DFT results

La3HfP5 (space group P63/mcm, No. 193) by r²SCAN => lightness (L*) 71, CIELAB red-green coordinate a* 0.00, CIE 1976 b* coordinate 1, chroma (C*_ab) 1
Ba3GeCl2 (space group Immm, No. 71) by r2SCAN+rVV10 => lightness (L*) 56, CIELAB red-green coordinate a* -1, CIE 1976 b* coordinate -3, chroma (C*_ab) 3
Zr4Ru7P6 (space group Im-3m) by r²SCAN => lightness (L*) 76, CIELAB red-green coordinate a* -2, CIE 1976 b* coordinate -3, chroma (C*_ab) 3
IrCu2Zn2 (space group C2/c) by r²SCAN => lightness (L*) 80, CIELAB red-green coordinate a* 3, CIE 1976 b* coordinate 5, chroma (C*_ab) 6